{"compound": "Cu3Au-type Ir3Nb", "system": "+1% uniaxial strain along [110]", "method": "PBEsol+DMFT", "largest lasting moment of a d shell in the paramagnet [μB]": 0.000, "largest instantaneous moment of a d shell [μB]": 1.692, "mass enhancement of the quasiparticles": 1.011}
{"compound": "CuNiS2", "space_group": "P-4m2", "method": "PBEsol+DMFT", "largest lasting moment of a d shell in the paramagnet [μB]": 0.227, "largest instantaneous moment of a d shell [μB]": 1.142, "mass enhancement of the quasiparticles": 1.286}
{"compound": "AlNi2Pd", "space_group": "P4/mmm", "system": "-1% uniaxial strain along [001]", "method": "PBEsol+DMFT", "largest lasting moment of a d shell in the paramagnet [μB]": 0.227, "largest instantaneous moment of a d shell [μB]": 1.006, "mass enhancement of the quasiparticles": 1.849}
{"compound": "BiNiLa", "space_group": "P6_3/mmc", "method": "PBEsol+DMFT", "largest lasting moment of a d shell in the paramagnet [μB]": 0.040, "largest instantaneous moment of a d shell [μB]": 0.949, "mass enhancement of the quasiparticles": 1.115}
{"compound": "dicobalt nitride (Co2N)", "space_group": "Pnnm", "method": "PBEsol+DMFT", "largest lasting moment of a d shell in the paramagnet [μB]": 0.291, "largest instantaneous moment of a d shell [μB]": 1.549, "mass enhancement of the quasiparticles": 1.639}
{"compound": "GaNiLa2", "space_group": "P4/mmm", "method": "PBEsol+DMFT", "largest lasting moment of a d shell in the paramagnet [μB]": 0.131, "largest instantaneous moment of a d shell [μB]": 1.029, "mass enhancement of the quasiparticles": 1.155}
{"compound": "η-manganese(II) nitride", "space_group": "I4/mmm", "system": "-1.5% biaxial strain in the (001) plane", "method": "PBEsol+DMFT", "largest lasting moment of a d shell in the paramagnet [μB]": 4.057, "largest instantaneous moment of a d shell [μB]": 4.177}
{"compound": "La2Pd2PBiO2", "space_group": "P4mm", "method": "PBEsol+DMFT", "largest lasting moment of a d shell in the paramagnet [μB]": 0.024, "largest instantaneous moment of a d shell [μB]": 0.760, "mass enhancement of the quasiparticles": 1.018}
{"compound": "Mg3RhAg2", "space_group": "P4/mmm", "method": "PBEsol+DMFT", "largest lasting moment of a d shell in the paramagnet [μB]": 0.033, "largest instantaneous moment of a d shell [μB]": 0.944, "mass enhancement of the quasiparticles": 1.026}
{"compound": "MnCuZn6", "space_group": "P4/mmm", "system": "-2% biaxial strain in the (001) plane", "method": "PBEsol+DMFT", "largest lasting moment of a d shell in the paramagnet [μB]": 2.795, "largest instantaneous moment of a d shell [μB]": 3.051}
{"compound": "PtRhV2", "space_group": "P4/mmm", "method": "PBEsol+DMFT", "largest lasting moment of a d shell in the paramagnet [μB]": 0.338, "largest instantaneous moment of a d shell [μB]": 1.926, "mass enhancement of the quasiparticles": 1.353}
{"compound": "MoWSi3C5", "space_group": "R3m", "method": "PBEsol+DMFT", "largest lasting moment of a d shell in the paramagnet [μB]": 0.152, "largest instantaneous moment of a d shell [μB]": 1.741, "mass enhancement of the quasiparticles": 1.057}
{"compound": "Al4Au4VNb3", "space_group": "C2/m", "method": "PBEsol+DMFT", "largest lasting moment of a d shell in the paramagnet [μB]": 2.540, "largest instantaneous moment of a d shell [μB]": 2.943}
{"compound": "NiAgP", "space_group": "I4/mmm", "method": "PBEsol+DMFT", "largest lasting moment of a d shell in the paramagnet [μB]": 0.104, "largest instantaneous moment of a d shell [μB]": 0.968, "mass enhancement of the quasiparticles": 1.231}
{"compound": "CoTi2", "space_group": "I4/mmm", "system": "at 8 GPa", "method": "PBEsol+DMFT", "largest lasting moment of a d shell in the paramagnet [μB]": 0.283, "largest instantaneous moment of a d shell [μB]": 1.649, "mass enhancement of the quasiparticles": 1.375}
{"compound": "PdS2F", "space_group": "C222_1", "method": "PBEsol+DMFT", "largest lasting moment of a d shell in the paramagnet [μB]": 0.080, "largest instantaneous moment of a d shell [μB]": 0.982, "mass enhancement of the quasiparticles": 1.119}
{"compound": "Ni2LaBaP2", "space_group": "P-3m1", "system": "on the lattice of BaLaNi2As2", "method": "PBEsol+DMFT", "largest lasting moment of a d shell in the paramagnet [μB]": 0.120, "largest instantaneous moment of a d shell [μB]": 0.983, "mass enhancement of the quasiparticles": 1.419}
{"compound": "RhKS2", "space_group": "R-3m", "method": "PBEsol+DMFT", "largest lasting moment of a d shell in the paramagnet [μB]": 0.000, "largest instantaneous moment of a d shell [μB]": 1.150}
{"compound": "marcasite-type iron diselenide", "method": "PBEsol+DMFT", "largest lasting moment of a d shell in the paramagnet [μB]": 0.083, "largest instantaneous moment of a d shell [μB]": 1.504}
{"compound": "PtFe7", "space_group": "Im-3m", "method": "PBEsol+DMFT", "largest lasting moment of a d shell in the paramagnet [μB]": 2.274, "largest instantaneous moment of a d shell [μB]": 2.601}
{"compound": "GaV5", "space_group": "Cmmm", "method": "PBEsol+DMFT", "largest lasting moment of a d shell in the paramagnet [μB]": 0.356, "largest instantaneous moment of a d shell [μB]": 1.937, "mass enhancement of the quasiparticles": 1.323}
{"compound": "Ir5Ni", "space_group": "P4/mmm", "method": "PBEsol+DMFT", "largest lasting moment of a d shell in the paramagnet [μB]": 0.141, "largest instantaneous moment of a d shell [μB]": 1.065, "mass enhancement of the quasiparticles": 1.107}
{"compound": "WNbGeSi3", "space_group": "P4/mmm", "method": "PBEsol+DMFT", "largest lasting moment of a d shell in the paramagnet [μB]": 0.129, "largest instantaneous moment of a d shell [μB]": 1.716, "mass enhancement of the quasiparticles": 1.043}
{"compound": "TiZrN2", "space_group": "R-3m", "method": "PBEsol+DMFT", "largest lasting moment of a d shell in the paramagnet [μB]": 0.097, "largest instantaneous moment of a d shell [μB]": 1.416, "mass enhancement of the quasiparticles": 1.125}